Calculations on cobalt replacing aluminum at a Σ5 (310)[001] symmetrical tilt boundary in CsCl-structured RuAl (1.18 solutes per nm² of boundary) with RPBE (remark: not checked against measurements) yield a minimum E_seg with respect to an equivalent bulk RuAl site (negative if bound) of -0.44 eV.